Calculations on SiGe (space group P63mc) (+1% biaxial strain in the (10-10) plane, other dimensions held) with PET-MAD-S 1.6 (machine-learned potential) yield a strain energy of 2.655 meV per atom and a direction-averaged in-plane stress σ_ip (positive for tension) of 1.903 GPa.
With r²SCAN, we obtain for scheelite LuNbO4 ((001) in-plane biaxial strain of +0.5%) a strain energy of 0.690 meV per atom and a direction-averaged in-plane stress σ_ip (positive for tension) of 1.838 GPa.